Calculated properties

Task: estimate the r2SCAN result for monoclinic Ca3Ag3In (space group #12).
Answer: Ca 3d partial density of states at the Fermi level per eV per Ca atom 0.49, Ag 4d partial density of states at the Fermi level per eV per Ag atom 0.039, In 5s partial density of states at the Fermi level per eV per In atom 0.062 and In 5p partial density of states at the Fermi level per eV per In atom 0.96

Task: estimate the r2SCAN result for WFe2Pt3 (space group P4/mmm).
Answer: W 5d partial density of states at the Fermi level per eV per W atom 0.63, Fe 3d partial density of states at the Fermi level per eV per Fe atom 0.58 and Pt 5d partial density of states at the Fermi level per eV per Pt atom 0.22

Task: estimate the r²SCAN+rVV10 result for monoclinic TaV2Te6 (space group #12).
Answer: Ta 5d partial density of states at the Fermi level per eV per Ta atom 0.55, V 3d partial density of states at the Fermi level per eV per V atom 0.58, Te 5s partial density of states at the Fermi level per eV per Te atom 0.008 and Te 5p partial density of states at the Fermi level per eV per Te atom 0.25

Q: What does r2SCAN give for Ti2NiPt2CuAl2 (space group P-4m2)?
A: The Ti 3d partial density of states at the Fermi level per eV per Ti atom is 0.94, the Ni 3d partial density of states at the Fermi level per eV per Ni atom is 1.02, the Pt 5d partial density of states at the Fermi level per eV per Pt atom is 0.26, the Cu 3d partial density of states at the Fermi level per eV per Cu atom is 0.12 and the Al 3p partial density of states at the Fermi level per eV per Al atom is 0.23.